DFT results

HfTi4N5 (I4/mmm), Bi substituting for Hf, 1 in 5 / GGA-PBEsol / density of states within about 0.4 eV of the Fermi level 0.417 states/eV per atom
Ti4GaC2S (P-6m2), Ge substituting for Ga, 1 in 4 / GGA-PBEsol / density of states within about 0.4 eV of the Fermi level 0.315 states/eV per atom
monoclinic ZrSnSe<sub>4</sub> (P2/c, no. 13) / rev-vdW-DF2 / density of states within about 0.4 eV of the Fermi level 0.230 states/eV per atom
Sr8BiSb5 (I-4), neutral Sb vacancy (site 2 of 2), 28-atom cell / GGA-PBEsol / density of states within about 0.4 eV of the Fermi level 0.436 states/eV per atom
hexagonal Hf<sub>4</sub>AuSnN<sub>2</sub> (P-6m2, no. 187) / GGA-PBEsol / density of states within about 0.4 eV of the Fermi level 0.372 states/eV per atom
tetragonal Ba<sub>3</sub>Mg<sub>2</sub>Zn (P4/mmm, no. 123), Ga<sub>Zn</sub>, 1 in 4 / r²SCAN / density of states within about 0.4 eV of the Fermi level 0.857 states/eV per atom
trigonal IrAg<sub>2</sub>CuAl<sub>4</sub> (P3m1, no. 156), neutral Ag<sub>Al</sub> (next to 3 Ir), 32-atom cell / GGA-PBEsol / density of states within about 0.4 eV of the Fermi level 0.264 states/eV per atom
NbIr3 (Pm-3m), Co substituting for Ir, 16.7% Co / r²SCAN / density of states within about 0.4 eV of the Fermi level 0.474 states/eV per atom
trigonal TaMoC<sub>2</sub> (P-3m1, no. 164), neutral V<sub>Ta</sub>, 36-atom cell / HISS / density of states within about 0.4 eV of the Fermi level 0.373 states/eV per atom
tetragonal YRuIn<sub>5</sub> (P4/mmm, no. 123), neutral Y<sub>i</sub>, 28-atom cell / vdW-DF-C09 / density of states within about 0.4 eV of the Fermi level 0.422 states/eV per atom
tetragonal Pd<sub>8</sub>Zn<sub>2</sub>P (P4/mmm, no. 123), neutral V<sub>P</sub>, 44-atom cell / HSE12 / density of states within about 0.4 eV of the Fermi level 0.406 states/eV per atom
hexagonal V<sub>4</sub>AuCuC<sub>2</sub> (P-6m2, no. 187), Ni<sub>Cu</sub>, 1 in 4 / HSE / density of states within about 0.4 eV of the Fermi level 0.432 states/eV per atom
IrSn2 (Fm-3m), Li substituting for Sn, 1 in 16 / OFR2 / density of states within about 0.4 eV of the Fermi level 0.498 states/eV per atom
tetragonal Ca<sub>2</sub>Au<sub>4</sub>AgGa<sub>3</sub> (P-4m2, no. 115), neutral V<sub>Ca</sub>, 30-atom cell / GGA-PBEsol (remark: doubtful) / density of states within about 0.4 eV of the Fermi level 0.396 states/eV per atom
Mo₃ReS₆Te₂ (P1, no. 1), I on the S site (site 6 of 6), 1 in 12 / rVV10 / density of states within about 0.4 eV of the Fermi level 0.283 states/eV per atom
orthorhombic Mo<sub>4</sub>MnB<sub>2</sub>Si (Fmmm, no. 69), Cr<sub>Mo</sub>, 1 in 16 / r²SCAN (remark: not the ground state) / density of states within about 0.4 eV of the Fermi level 0.530 states/eV per atom / spin polarisation near the Fermi level 22.17 % / net spin moment of the cell 12.43 μB / largest spin moment on one atom 2.713 μB
monoclinic Zr<sub>2</sub>Pt<sub>4</sub>S<sub>6</sub>AsSe<sub>5</sub> (Cm, no. 8), far pair / GFN1-xTB (tight binding) / density of states within about 0.4 eV of the Fermi level 0.374 states/eV per atom
monoclinic Co<sub>3</sub>Cu<sub>2</sub> (Cm, no. 8) / HSE (remark: doubtful: the run may have ended in a false, metastable or unconverged electronic or spin state) / density of states within about 0.4 eV of the Fermi level 0.296 states/eV per atom / spin polarisation near the Fermi level -31.76 % / largest spin moment on one atom 2.110 μB
hexagonal Ba<sub>2</sub>Sr<sub>3</sub>Ga<sub>5</sub>Sn (P-6m2, no. 187), As<sub>Sn</sub>, 1 in 4 / GGA-PBEsol (remark: doubtful) / density of states within about 0.4 eV of the Fermi level 0.349 states/eV per atom
tetragonal FeNi<sub>9</sub>Zn<sub>2</sub> (P4/mmm, no. 123), neutral V<sub>Ni</sub> (site 1 of 4), 48-atom cell / r²SCAN / density of states within about 0.4 eV of the Fermi level 0.748 states/eV per atom / spin polarisation near the Fermi level -52.57 % / net spin moment of the cell 30.47 μB / largest spin moment on one atom 3.178 μB
Zr3CN (Imm2) / GGA-PBEsol / density of states within about 0.4 eV of the Fermi level 0.434 states/eV per atom / shear modulus (Hill average) 118.9 GPa / Young's modulus (Hill average) 292.1 GPa / energy of mixing from Zr3N2 and Zr3C2 in the Immm structure -21.10 meV/atom / Poisson's ratio (Hill average) 0.229 / longitudinal speed of sound in a polycrystal 7.099 km/s
tetragonal HfNi<sub>2</sub>Si<sub>2</sub> (I4/mmm, no. 139), Cd<sub>Hf</sub>, 1 in 5 / r²SCAN / density of states within about 0.4 eV of the Fermi level 0.494 states/eV per atom
V8In (C2/m) / r²SCAN / density of states within about 0.4 eV of the Fermi level 1.184 states/eV per atom
triclinic Ag<sub>2</sub>Te<sub>2</sub>S (P-1, no. 2), Bi<sub>Te</sub> (next to 3 Ag and 1 Te), 1 in 12 / r²SCAN / density of states within about 0.4 eV of the Fermi level 0.370 states/eV per atom
rhombohedral Ti<sub>5</sub>V<sub>2</sub>C<sub>3</sub> (R-3m, no. 166), B<sub>C</sub> (site 1 of 2), 1 in 12 / r²SCAN (remark: doubtful: the cells may differ in a second way, such as a distortion that only some of them made, so their differences needn't come from the stated change) / density of states within about 0.4 eV of the Fermi level 0.758 states/eV per atom
monoclinic Sr<sub>2</sub>Mg<sub>2</sub>ZnCu<sub>3</sub>Si<sub>4</sub> (Cm, no. 8) / HSE / density of states within about 0.4 eV of the Fermi level 0.329 states/eV per atom / energy of mixing from SrMgZn2Si2 and SrMgCu2Si2 in the P-3m1 structure 5.690 meV/atom
tetragonal Sr<sub>2</sub>Au<sub>4</sub>ZnAl<sub>3</sub> (P-4m2, no. 115), Ag<sub>Au</sub> (site 2 of 3), 25% Ag / r2SCAN+SOC / density of states within about 0.4 eV of the Fermi level 0.473 states/eV per atom
cubic Pt<sub>7</sub>Sn (Fm-3m, no. 225), neutral V<sub>Pt</sub> (next to 12 Pt), 32-atom cell / HSE / density of states within about 0.4 eV of the Fermi level 0.736 states/eV per atom
tetragonal Pt<sub>3</sub>Ag (I4/mmm, no. 139), Pb<sub>Ag</sub>, 11.1% Pb / GGA-PBEsol / density of states within about 0.4 eV of the Fermi level 1.083 states/eV per atom
Ti5Sn3 (P63/mcm), Zr substituting for Ti (15-fold site), 1 in 20 / r²SCAN / density of states within about 0.4 eV of the Fermi level 0.818 states/eV per atom
Pd2AgSn4 (R-3m), Sb substituting for Sn (10-fold site), 1 in 16 / r2SCAN+SOC / density of states within about 0.4 eV of the Fermi level 0.364 states/eV per atom
tetragonal Fe<sub>3</sub>Co<sub>4</sub>Ga (P4/mmm, no. 123) / r²SCAN / density of states within about 0.4 eV of the Fermi level 0.250 states/eV per atom / spin polarisation near the Fermi level 21.20 % / largest spin moment on one atom 3.077 μB